Calculated properties

At the GGA-PBEsol level, VTiO4 in P-42_1m, No. 113 (-1% uniaxial strain parallel to [110]) shows a magnetic moment of 0.17 Bohr magnetons per atom.

At the GGA-PBEsol level, Co4WNb in F-43m, No. 216 (remark: doubtful) shows a magnetic moment of 0.00 Bohr magnetons per atom.

At the r2SCAN meta-GGA level, ZrCo2O5 in Cmcm, No. 63 shows a magnetic moment of 0.00 Bohr magnetons per atom.

According to DFT-LDA, FeMnTi2 in P4/mmm, No. 123 has a magnetic moment of 0.11 Bohr magnetons per atom.